HfZrPt2Ge2 [P-4m2] by PBEsol => density 11.67 g/cm³, mean distance to the nearest neighbour 2.648 Å, mean distance from Zr to its 4 nearest neighbours 2.655 Å, mean distance from Hf to its 4 nearest neighbours 2.644 Å
HfZrTaNb2N5 [Imm2] by r2SCAN => density 10.52 g/cm³, mean distance to the nearest neighbour 2.202 Å, lattice constant a 3.142 Å, lattice constant b 4.429 Å, lattice constant c 16.03 Å, mean distance from Zr to its 6 nearest neighbours 2.240 Å